| compound | symmetry | system | functional | remark | result | observed |
|---|---|---|---|---|---|---|
| Cu7Ag16LiP8S32 | I-4, No. 82 | - | DFT-r2SCAN | - | shear modulus μ 14 GPa; tensile modulus 39 GPa | - |
| Zr3Sc2N4 | C2/m, No. 12 | (103) surface plane | DFT-r2SCAN | - | WF 2.7 eV | - |
| Al2CoMg | Cmcm, No. 63 | - | DFT-r2SCAN | - | B_0 86 GPa | - |
| double perovskite LuBa2SbO6 | - | - | G0W0 from r2SCAN | - | calculated QP gap at the G0W0 level 6.08 eV | - |
| Ti3Nb2C5 | C2/m | (101) surface | DFT-r2SCAN | - | WF 3.8 eV | - |
| Ti3Ge2 | P4/mbm, No. 127 | (111) surface plane | DFT-PBEsol | - | WF 4.3 eV | - |
| Zr2Ra3O7 | I4/mmm, No. 139 | - | DFT-r2SCAN | no self-trapped carrier was found | self-trapping energy E_ST for electrons 0.00 eV | - |
| Sc6BiTe5 | C2/m, No. 12 | - | r2SCAN+rVV10 | - | mean atomic volume 25 Å^3/atom | - |
| Zr6Ni7Al16 | Fm-3m | - | DFT-r2SCAN | - | shear modulus μ 101 GPa; tensile modulus 244 GPa | - |
| TiNiF6 | R-3, No. 148 | - | DFT-HSE06 | - | calculated smallest direct band-gap energy E_g,dir 5.01 eV | - |
| Bi2Si3O9 | P63/m, No. 176 | - | DFT-r2SCAN | - | mean atomic volume 14 Å^3/atom | - |
| Sn3In8Cd4MnAs16 | I-4m2, No. 119 | - | r2SCAN+rVV10 | - | density ρ 5.60 g/cm^3; formation energy with respect to competing phases 42 meV atom⁻¹; E_coh per atom 3.04 eV/atom; density of states at the Fermi level 0.14 per eV per atom | - |
| Ni3Hf | Pmmn, No. 59 | (100) surface plane, spin-unpolarized | r2SCAN+rVV10 | - | surface energy 2.6 J m⁻² | - |
| Zn2MgTe3 | Cc, No. 9 | (010) surface plane | r2SCAN+rVV10 | - | semi-local DFT electron affinity (EA) 3.58 eV; semilocal ionisation potential IP = E_vac − E_V 5.68 eV | - |
| Ru2MgSb | Fm-3m, No. 225 | - | r2SCAN+rVV10 | - | mean atomic volume 15 Å^3/atom | - |
| Ca24ZrTi3O32 | Pm-3m | (210) surface | DFT-r2SCAN | - | surface energy 1.2 J m⁻² | - |
| Bi5MgLa3 | P63/mcm, No. 193 | - | DFT-PBEsol | - | density ρ 9.30 g/cm^3; formation energy with respect to competing phases 10 meV atom⁻¹; density of states at the Fermi level 0.58 per eV per atom | - |
| Pd2CeAs2 | I4/mmm, No. 139 | - | DFT-r2SCAN | - | mean atomic volume 19 Å^3/atom | - |
| NaSi2N3 | Cmc21 | (110) surface | r2SCAN+rVV10 | - | ionization potential (IP) 4.6 eV | - |
| C54 TiSi2 | - | C interstitial defect (C_{i}) | DFT-r2SCAN | - | C binding energy (one added atom) -2.06 eV; volume change on inserting one C atom 2.5 Å^3; ΔM_tot of the cell on adding one C atom 0.00 μB | - |
| GaCdCuS3 | Cc, No. 9 | - | r2SCAN+rVV10 | - | shear modulus μ 28 GPa; tensile modulus 74 GPa | - |
| MgSb4Se7 | C2/m, No. 12 | - | r2SCAN+rVV10 | - | mean atomic volume 27 Å^3/atom | - |
| MnP-type FeP | - | - | DFT-r2SCAN | - | largest atomic magnetic moment 1.17 μB; J_s 0.00 T; abs(P(E_F)) 0.00 %; energy change from FM to the most stable non-FM ordering -73.7 meV per magnetic atom | ordered moment 0.41 μB (MnP type, for Fe, double-helix order) |
| IrBi15Lu16O48 | R3, No. 146 | - | DFT-r2SCAN | - | mean atomic volume 15 Å^3/atom | - |